Simulation summary

At the transition-state theory on r2SCAN+rVV10 level, the reaction [C5H13O2Si]* + Mo(PhEt)2 → [C5H13O2Si]Mo(PhEt)* + PhEt (Mo(PhEt)2 = bis(ethylbenzene)molybdenum) at a full inhibitor layer of trimethoxy(propyl)silane (bound by Si(nPr)(OMe)3 + H* → SiC5H13O2* + CH4O; 2.8 per nm²), less one molecule per cell, on amorphous SiO₂ surface with an OH density of 4.1 nm⁻² (1.45 nm² cell, gas at 10 Pa) (remark: not checked against measurements; from a constrained structure, not a true saddle; one patch of a glass that a learned potential made; the constraint may raise the top; the slab has a lower form; with estimated vibrations) shows a log10 of net reaction events per site per second at 150 °C, disregarding competing reactions of -25.6, a log10 of net reaction events per site per second at 250 °C, disregarding competing reactions of -21.1 and a log10 of net reaction events per site per second at 350 °C, disregarding competing reactions of -18.0.